Computed values

Sn$_2$GeTe$_4$ (#2), neutral interstitial Kr atom, 35-atom cell, from the pure elements by r2SCAN+rVV10+SOC (remark: doubtful: it includes the strain energy of another functional's geometry) -> defect formation energy 2.16 eV
YSc$_3$Zn$_8$ (#156), neutral Sc vacancy (next to 1 Sc, 3 Y and 12 Zn), 36-atom cell, from the pure elements by PBEsol -> defect formation energy 1.26 eV
ScZnGa$_5$ (#123), neutral Zn vacancy, 28-atom cell, from the pure elements by PBEsol -> defect formation energy -0.37 eV
Lu$_2$Si$_2$O$_7$ (#11), neutral O vacancy (site 3 of 5), 44-atom cell, from the pure elements by PBEsol -> defect formation energy 5.52 eV
TaW5Mo2 (Pbam), neutral W-on-Mo antisite, 32-atom cell, from the pure elements by r2SCAN -> defect formation energy 0.06 eV
Ti$_{10}$FeSb$_5$ (#5), neutral Sb vacancy (next to 2 Fe and 8 Ti), 32-atom cell, from the pure elements by r2SCAN (remark: doubtful) -> defect formation energy 3.74 eV
K$_2$TlInO$_4$ (#10), neutral Tl vacancy, 32-atom cell, from the pure elements by PBEsol -> defect formation energy 6.25 eV
SiAs, neutral Si vacancy (site 2 of 3) in a sheet, 36-atom cell, As-rich by r2SCAN+D4 -> defect formation energy 2.15 eV
ordered Ba$_{0.75}$Sr$_{0.25}$Mg$_2$ (#156), neutral Sr antisite on the Ba site (next to 3 Ba, 12 Mg and 1 Sr), 36-atom cell, from the pure elements by HSE06 (remark: doubtful: it includes the strain energy of another functional's geometry) -> defect formation energy 0.00 eV
Ba$_2$PdCuP$_2$ (#187), neutral Pd vacancy, 24-atom cell, from the pure elements by MACE-MPA-0 (machine-learned potential) -> defect formation energy 1.52 eV
RbGaPH (P3m1), neutral H vacancy, 36-atom cell, from the pure elements by HSE06 (remark: doubtful: it includes the strain energy of another functional's geometry) -> defect formation energy 0.93 eV
NbW$_3$S$_6$Se$_2$ (#187), neutral Se antisite on the S site (site 1 of 3), 36-atom cell, from the pure elements by rVV10 -> defect formation energy 0.61 eV
ScZrS (P4/nmm), neutral Sc-on-S antisite, 24-atom cell, from the pure elements by PET-OMAD-S (machine-learned potential) -> defect formation energy 5.24 eV
Cd6SSeTe4 (P3m1, No. 156), neutral missing cadmium atom (site 6 of 6), 36-atom cell, from the pure elements by PBEsol -> defect formation energy 3.06 eV
Mg$_3$Y$_3$PdGa$_2$ (#157), neutral Ga antisite on the Mg site, 27-atom cell, from the pure elements by SevenNet-l3i5 (machine-learned potential) -> defect formation energy -0.43 eV
CsKS (P4/nmm), neutral K vacancy, 24-atom cell, from the pure elements by MACE-MPA-0 (machine-learned potential) -> defect formation energy 1.37 eV
Y4Ir7Ge6 (Im-3m), neutral Ge-on-Ir antisite (4-fold site), 34-atom cell, from the pure elements by SCAN+rVV10 (remark: doubtful: it includes the strain energy of another functional's geometry) -> defect formation energy 0.76 eV
cristobalite-type GeO$_2$ (#92), neutral Ge vacancy, 24-atom cell, Ge-rich by r2SCAN -> defect formation energy 11.75 eV
SrAlSi2 (P-3m1), neutral H interstitial, 32-atom cell, from the pure elements by PBEsol -> defect formation energy -0.02 eV
ordered Cd$_{0.875}$Hg$_{0.125}$S (#156), neutral Hg antisite on the Cd site (site 7 of 7), 48-atom cell, from the pure elements by r2SCAN -> defect formation energy 1.21 eV
ordered Ta$_{0.8125}$Nb$_{0.1875}$ (#38), neutral Nb vacancy (next to 2 Nb and 6 Ta), 32-atom cell, Ta-rich by SevenNet-0 (machine-learned potential) -> defect formation energy 2.68 eV
La$_2$Rh$_3$ZnP$_4$ (#115), neutral Rh vacancy (5-fold site), 30-atom cell, from the pure elements by optB88-vdW (remark: doubtful: it includes the strain energy of another functional's geometry) -> defect formation energy 1.86 eV
Rb$_2$PtBr$_2$I$_4$ (#139), neutral Rb interstitial, 36-atom cell, from the pure elements by HSE06 (remark: doubtful: it includes the strain energy of another functional's geometry) -> defect formation energy -0.50 eV
Nb$_2$Mo$_3$Si$_{10}$ (#69), neutral Si antisite on the Mo site (site 1 of 2), 45-atom cell, from the pure elements by r2SCAN -> defect formation energy 4.31 eV